Calculated properties

pyrrole adsorbed on amorphous SiO2 with 4.1 OH per nm², coverage 0.69 per nm², intact | RPBE-D3//r2SCAN+rVV10 (remark: the same calculation in r2SCAN+rVV10 missed its lab check; one small patch, and a learned potential made the glass; the surface is metastable, as it has a lower form) | adsorbate binding energy E_b (more negative = stronger binding): -0.80 eV
InGaZnO4 in a low-density amorphous state at 4.75 g/cm³, O atom (of a hydroxyl; neighbours Zn at 2.03 Å (which has 4 O), Zn at 2.09 Å (4 O), In at 2.15 Å (5 O); H at 0.980 Å; 0.98 Å from the defect) at interstitial H (charge +1; as a hydroxyl; nearest metals Zn at 2.4 Å, In at 2.5 Å, Zn at 2.8 Å, Zn at 2.9 Å and Ga at 3.2 Å) | r2SCAN with half a core hole (remark: such values missed their lab check; a learned potential made the glass; includes a lasting rearrangement of the glass) | ΔE_onset (O K-edge XAS, relative to the same atom without the defect): 1.95 eV | O K-edge XANES centroid shift (same atom, with defect minus without): 1.21 eV
substrate-free HfO2 film with a thickness of 8 cation layers, cut parallel to the (101) plane of the polar Pca21 crystal, clean slab at +1.5% equibiaxial strain, polar axis along [001] | LDA on r2SCAN+rVV10 geometries (remark: not checked against measurements; it may have no barrier to the lower form; only metastable) | E_vac(P+ face) − E_vac(P− face): -1.93 eV
Ru [Fm-3m, #225], intrinsic SF on (111), 3% tensile strain normal to the plane, including the work done against the constant normal stress | PBEsol on r2SCAN geometries (remark: not checked against measurements) | fault energy per unit area: -411 mJ/m²
adsorbed SiHCl3 on a fluorinated α-Al2O3 (0001) surface carrying 15.3 bridging F atoms per nm², intact molecule, surface coverage 0.73 nm^-2 | r2SCAN+rVV10 (remark: not checked against measurements) | adsorbate binding energy E_b (more negative = stronger binding): -0.32 eV
iridium (111) surface, bare before adsorption, with 15.7 × 10¹⁴ S atoms/cm² adsorbed, removal of one surface atom as Ir(g), lateral cell area of 0.76 nm² | RPBE//r2SCAN+rVV10 (remark: not checked against measurements; a rebuilt layer, which a real surface needn't reach; an upper bound) | E_removal (easiest site found, any ligands from the surface): 6.50 eV